Simulation summary

| Crystal | Case | Method | Remark | Imaginary mode frequency of C, lowest of three, host atoms frozen [cm-1] | C vibrational frequency (host atoms fixed, middle of three modes) [cm-1] | Frequency of the highest of three localized C vibrations with the host held fixed [cm-1] |
|---|---|---|---|---|---|---|
| added carbon atom in amorphous TaC | in one cell, at the highest saddle of the easiest endless path, with nearby atoms Ta 2.03, Ta 2.04, Ta 2.05, C 2.06, Ta 2.15 Å away | r²SCAN | a learned potential made the glass | 144 | 668 | 786 |
| added carbon atom in amorphous W$_{2}$C | in one cell, at the highest saddle of the easiest endless path, with nearby atoms C 1.90, C 1.91, W 2.04, W 2.07, W 2.16, W 2.21, W 2.48 Å away | r²SCAN | a learned potential made the glass | 349 | 557 | 780 |